Simulation summary

r²SCAN gives C1 Ge3 Si6 (space group Cm) (-1.5% axial strain in the [001] direction) an a-axis length of 12.45 angstrom, a cell length b of 3.766 angstrom, a c lattice constant of 9.083 angstrom, a ρ of 3.555 g cm⁻³, a nearest-neighbor distance averaged over all atoms of 2.211 angstrom and a minimum first-shell coordination distance d_min of C of 1.999 angstrom.